Relaxed structures from a DFT study of the aqueous oxidation of the Si-Ge bond of Si(OSiH3)2(GeH3)-GeH3 (a cluster model of SiGe under its native oxide) by HO2⁻; 3 further explicit waters, multistep oxidation

They can include metastable forms and fragments. Learned potentials proposed many of the starting structures.

An intermediate (2 Ge, 19 H, 7 O and 3 Si atoms, charge -1, singlet), relaxed in B3LYP-D4 in a continuum of water:
31
pbc="F F F"
Si -1.824 1.251 -2.633
O -0.534 1.619 -1.671
Si 0.808 1.193 -0.869
Ge 2.67 2.548 -1.452
O 1.117 -0.384 -1.088
Si 2.158 -1.662 -1.14
Ge -1.928 -2.167 -0.124
O 0.339 1.453 0.733
O 1.442 1.057 1.593
O -1.679 -0.427 3.887
O 0.57 -1.236 2.527
O -2.307 0.791 1.516
H -1.935 2.316 -3.658
H -1.608 -0.056 -3.291
H -3.055 1.218 -1.814
H 2.929 2.447 -2.968
H 3.935 2.085 -0.707
H 2.39 4.019 -1.095
H 3.462 -1.199 -1.673
H 2.35 -2.213 0.219
H 1.587 -2.691 -2.035
H -2.681 -3.566 0.113
H -0.538 -2.707 0.489
H -1.505 -2.515 -1.628
H 1.116 0.165 1.945
H -1.502 0.242 4.566
H -1.987 0.083 3.094
H 0.187 -1.752 1.789
H -0.209 -0.994 3.088
H -2.357 -0.043 0.98
H -1.411 1.126 1.305
